Computed values

HfO2 (monoclinic, (001) orientation) on SiO2 (amorphous), O atom (bonded to 1 H at 0.98 Å, 1 Si at 1.67 Å and 1 Hf at 2.39 Å; bonded to the added H; 0.8 Å into the amorphous SiO2 from the interface) at interstitial H (charge +1; 1.7 Å into the amorphous SiO2 from the interface) in a stack by HSE06 ΔSCF (remark: atoms' shifts narrowly missed their lab check; one small model of the interface) → core-level O 1s binding-energy shift (relative to the same atom without the defect) 3.19 eV
monoclinic ZrO2 (-111) slab, initially bare and then modified by exchanging O for 2 Cl (0.8 per nm²), recoil ejection of Cl from the surface, outward normal impulse on the chlorine atom, bound to the surface via 2 zirconium neighbors and recessed 0.16 Å from the highest atom, recoil energy 6.208 eV, one trajectory in a 1.33 nm² cell at 0 K by r²SCAN molecular dynamics → gain in potential energy (at 85.04 fs) 4.36 eV
amorphous In-Ga-Zn-O (In:Ga:Zn = 1:1:4), O atom (bonded to 2 In and 2 Zn; 2.93 Å from the defect) at interstitial H (charge +1; as a hydroxyl; nearest metals Zn at 2.4 Å, In at 2.5 Å, Zn at 2.5 Å, In at 2.6 Å and Zn at 2.7 Å) by HSE06 on r²SCAN geometries (remark: such values missed their lab check; a learned potential made the glass; includes a lasting rearrangement of the glass) → quadrupole coupling C_Q of ¹⁷O -2.93 MHz
θ-Al2O3 in C2/m, Ga on Al's site next to Mg on Al's site, charge 0, spin 1/2, on the Al site with 4 O at a mean 1.77 Å and the Al site with 6 O at a mean 1.93 Å, about C1 symmetry, nucleus: O with 3 Al at 1.77 to 1.87 Å, 2.65 Å from the atom with the most spin by PBEsol on HSE06 geometries (remark: HSE06, which gave the structure, may spread the hole too far) → isotropic ¹⁷O hyperfine coupling a -5.81 MHz, axial ¹⁷O hyperfine coupling b (A∥ = a + 2b) -10.2 MHz, quadrupole coupling eQVzz/h of ¹⁷O 3.06 MHz, net spin on the atom (in its Voronoi cell) 0.063 electrons